Formula & Space group & Case & Theory & Remark & Energy of substitution [eV] \\
\hline
GdCu₂O₄ & I4₁/a, No. 88 & Br substituting for O (BrO), 1 in every 16 substituted & PBEsol & - & 3.02 \\
CaZnGe & P6₃/mmc, No. 194 & Cu substituting for Zn (CuZn), 1 in every 8 substituted & LDA & - & 0.17 \\
AlTiNbO₆ & Cc, No. 9 & Ge substituting for Al (GeAl), 1 in every 4 substituted & r2SCAN & - & 4.54 \\
HfTiTe4 & P2/m & Lu substituting for Hf, 1 in 4 & r2SCAN+D3(BJ) & - & -0.69 \\
MgHfPd2 & P63/mmc & Cu substituting for Pd, 1 in 16 & SCAN+rVV10 & doubtful: it includes the strain energy of another functional's geometry & 1.08 \\
Rb₃MgH₅ & I4/mcm, No. 140 & Bi substituting for Mg (BiMg), 1 in every 4 substituted & PBEsol & - & 2.69 \\
Ge2SSe & P3m1 & As substituting for S (site 1 of 3), 1 in 12 & HSE06 & doubtful: it includes the strain energy of another functional's geometry & 0.61 \\
PtAg4 & R-3m & Cd substituting for Ag (next to 12 Ag), 1 in 28 & r2SCAN & - & -0.13 \\
tetragonal Pb₃O₄ & - & Nb substituting for Pb (NbPb) (6-fold site), 1 in every 12 substituted & r2SCAN & - & -6.13 \\
Ti₅Co₂ & P1̄, No. 2 & Ta substituting for Ti (TaTi) (12-fold site), 1 in every 20 substituted & r2SCAN & - & 0.48 \\
Hf₂CN & R3m, No. 160 & Si substituting for C (SiC), 1 in every 7 substituted & r2SCAN & - & 2.27 \\
ScZr₄In & C2/m, No. 12 & Nb substituting for Sc (NbSc), 1 in every 6 substituted & BEEF-vdW & doubtful: it includes the strain energy of another functional's geometry & 0.56 \\
Ti₅Al₂CN₂ & R3̄m, No. 166 & Bi substituting for Ti (BiTi) (next to 6 N), 1 in every 20 substituted & PBEsol & - & 9.70 \\
chalcopyrite CdGeAs2 & I-42d & Ru substituting for Cd, 1 in 10 & PET-OMat-S (machine-learned potential) & - & 1.29 \\
OII-HfO₂ & - & Sr substituting for Hf (SrHf), 1 in every 16 substituted & LDA & doubtful: it includes the strain energy of another functional's geometry & 8.09 \\
beta-ZrSi & Cmcm & Sn substituting for Si, 1 in 12 & PBEsol & - & 1.57 \\
NiTa2O6 & P42/mnm & Co substituting for Ni, 1 in 4 & r2SCAN & - & -0.02 \\
TaSiTe & P4/nmm, No. 129 & Se substituting for Te (SeTe), 1 in every 8 substituted & r2SCAN+rVV10 & - & -0.61 \\
Nb2Zn3Ga & R-3m & Hf substituting for Nb, 1 in 8 & MS1 & doubtful: it includes the strain energy of another functional's geometry & -0.16 \\
MnRh₄NiGa₂ & P4/mmm, No. 123 & Co substituting for Ni (CoNi), 1 in every 4 substituted & r2SCAN+rVV10 & - & 0.08 \\
Ta₉Co₂S₆ & P6̄2m, No. 189 & Ni substituting for Co (NiCo), 1 in every 4 substituted & r2SCAN & - & -0.23 \\
Mg₂Zn₃Ga₄ & Fmmm, No. 69 & Cd substituting for Ga (CdGa), 1 in every 16 substituted & HSE06 & - & -0.01 \\
Hf₄ZnInC₂ & P6̄m2, No. 187 & Cd substituting for In (CdIn), 1 in every 4 substituted & LDA & doubtful: it includes the strain energy of another functional's geometry & 0.76 \\
Nb₄FeP & P4/mcc, No. 124 & Ta substituting for Nb (TaNb), 1 in every 16 substituted & MACE-MPA-0 (machine-learned potential) & - & -0.04 \\
B3P2As & Pmm2 & Be substituting for B (site 2 of 4), 1 in 12 & r2SCAN & - & 1.10 \\
La₅Pt₂Sn & Fmmm, No. 69 & Sr substituting for La (SrLa) (3-fold site), 1 in every 20 substituted & PBEsol & - & 0.32 \\
WMoS2Te2 & R3m & Br substituting for S (next to 3 Mo), 1 in 8 & r2SCAN+rVV10 & - & 1.02 \\
SnGeBi₄Te₈ & - & Pb substituting for Bi (PbBi) (site 2 of 2) in a sheet, 1 in every 8 substituted & N12 & doubtful & 0.33 \\
ScIn2GaN4 & R3m & Cd substituting for In (site 2 of 2), 1 in 8 & LDA & doubtful: it includes the strain energy of another functional's geometry & 1.68 \\
Rb₂TeO₄ & I4/mmm, No. 139 & N substituting for O (NO) (next to 2 Te), 1 in every 20 substituted & PBEsol & - & 4.56 \\
Sc4AsSbBi2 & P2/m & Sn substituting for Bi (site 1 of 2), 1 in 8 & PBEsol & - & 0.62 \\
Hf₃SnO₈ & P2, No. 3 & In substituting for Hf (InHf) (site 1 of 3), 1 in every 6 substituted & PBEsol & - & 7.92 \\